Computed values

| Crystal | Case | Functional | min. Ti-N bond distance [Å] | Maximum Ti–N bond length [Å] | Ti–Br bond length to the adsorbate [Å] |
|---|---|---|---|---|---|
| clean TiN(100) | surface Ti atom (bonded to 5 N, and to Br of the adsorbate; level with the adsorbate-free surface's top heavy atom; one of 4 alike) beside intact adsorbed TiBr4, coverage 0.86 per nm² | r²SCAN+rVV10 | 2.08 | 2.19 | 2.66 |